According to optB88-vdW, Ga at the Sn position (Ga_Sn) in intermetallic Ag5InSn (P4/mmm, tetragonal) (site fraction 1/4) (remark: doubtful) has a density of states within about 0.4 eV of the Fermi level of 0.370 states/eV per atom.